Simulation summary

With r²SCAN, we obtain for orthorhombic AsInNi3 in Pbcm an unscreened Drude plasma energy of 3.31 eV, a minimum Drude plasma frequency over polarization directions of 2.43 eV, a ħω of the lowest plasmon of 16.41 eV, a localized surface plasmon resonance quality factor −ε1/ε2 at 633 nm of 0.22, a solar absorptance αs (opaque) of 42 % and a luminous transmittance T_lum for a 10 nm thin film of 33 %.
Calculations on NiIrPt2 in Cmmm with r²SCAN yield an interband part of Im ε(ω) at a photon energy of 3 eV of 13 and an interband part of Im ε(ω) at a photon energy of 5 eV of 5.8.
Calculations on rhombohedral InMg2Pd4Sn in R-3m with r²SCAN yield a ρλ product along the least favorable axis of 14.3 ×10⁻¹⁶ Ω m².
Calculations on tetragonal CdCu2Nd2 in P4/mbm with r²SCAN yield an atomic volume of 22.7 A^3/atom.